DFT results

Crystal  Symmetry  Theory  Hull distance [meV per atom]  ρ [g/cm^3]
CsYCoCl6  C2  r2SCAN+U+rVV10  53  2.81